Computed values

At the hybrid DFT (HSE06) level, Rh5Pt2(001) (space group I4/mmm) (13.4 Å film) (remark: doubtful: it includes the strain energy of another functional's geometry) shows a surface formation energy of 1.8 J m⁻².
At the DFT-PBEsol level, boron substituting for carbon (BC) in GeSiCSn (space group I2_12_12_1) (1 in 8) (remark: doubtful) shows a ΔE_sub of -0.3 eV.
According to SG4, a neutral Zr interstitial in HfZr2Cu (space group P4/mmm) (32-atom cell, from the pure elements) (remark: doubtful: it includes the strain energy of another functional's geometry) has a ΔEf of 3.1 eV.
At the HSE12s level, Hf6GaBi2(10-10) (space group P-62m) (19.7 Å film) (remark: doubtful: it includes the strain energy of another functional's geometry) shows a surface formation energy of 1.5 J m⁻².
According to hybrid DFT (HSE06), Au4Cu3(100) (space group I4/mmm) (5.8 Å film) has a workfunction of 4.7 eV.
At the hybrid DFT (HSE06) level, CaCuIn (space group P-62m) (remark: doubtful: it includes the strain energy of another functional's geometry) shows an E_f of -0.3 eV atom⁻¹.
At the rev-vdW-DF2 level, sulfur substituting for selenium (SSe) (site 1 of 3) in Mo4Se3Te5 (space group Pm) (1 in 6) shows a ΔE_sub of -0.4 eV.
At the DFT (r2SCAN) level, silver substituting for germanium (AgGe) in perovskite ZnGeO3 (space group Pnma) (1 in 8) shows a calculated maximum bandgap in the neighbourhood of the Fermi energy of 1.384 eV and a calculated gap between the highest occupied and lowest unoccupied levels of 0.573 eV.